{"compound": "TiPtSi", "space_group": "#186", "method": "PET-OMat-S (machine-learned potential)", "shear modulus (Hill average) [GPa]": 60.55, "Young's modulus (Hill average) [GPa]": 161.6, "elastic constant C11 [GPa]": 275.6, "elastic constant C12 [GPa]": 162.9, "elastic constant C13 [GPa]": 113.0, "elastic constant C33 [GPa]": 187.3}
{"compound": "BeAg2GeTe3Se", "space_group": "P1", "method": "HSE06", "volume [Å³ per atom]": 27.2}
{"compound": "Ru3Mo3Al2", "space_group": "R32", "method": "HSE06", "volume [Å³ per atom]": 14.2}
{"compound": "CdHg3SSeTe2", "space_group": "Cm", "method": "PBEsol", "energy of formation [eV per atom]": -0.23}
{"compound": "LiCaBN2", "space_group": "#119", "method": "HSE06", "calculated band gap [eV]": 3.53}
{"compound": "Li2PdAl", "space_group": "#216", "system": "at the lattice parameters of Li2AgAl", "method": "optPBE-vdW", "density of states within about 0.2 eV of the Fermi level [states/eV per atom]": 0.408, "mean Fermi velocity [10⁵ m/s]": 7.950, "Drude plasma energy (mean over directions) [eV]": 6.865, "resistivity times mean free path, ρλ (mean over directions) [10⁻¹⁶ Ω m²]": 9.049}
{"compound": "SrCoO6I", "space_group": "#149", "method": "RPA@r2SCAN", "energy of formation [eV per atom]": -1.38}
{"compound": "HfTi4Mn", "space_group": "#2", "method": "PBEsol", "density of states within about 0.4 eV of the Fermi level [states/eV per atom]": 0.978, "highest zone-centre vibration of the computed cell [cm⁻¹]": 290.5}
{"compound": "RhAuCuZn", "space_group": "#47", "method": "rMS-RPBEl", "energy of formation [eV per atom]": -0.20}
{"compound": "PtAg5", "space_group": "#187", "method": "HISS", "density of states within about 0.2 eV of the Fermi level [states/eV per atom]": 0.233}
{"compound": "Cs2CaH2F2", "space_group": "#139", "method": "PBE0+SOC", "volume [Å³ per atom]": 22.9}
{"compound": "AgAl3", "space_group": "#129", "method": "r2SCAN", "remark": "doubtful: the k-mesh, or the interpolation on it, may be too coarse", "density of states within about 0.2 eV of the Fermi level [states/eV per atom]": 0.287}